Simulation summary

- gaseous GaH3(NH3)⁺, doublet, in loosely held pieces, cation of: amminetrihydridogallium: ωB97X-D3(BJ) shortest gallium–hydrogen distance 1.579 Å, Ga-N internuclear distance 4.195 Å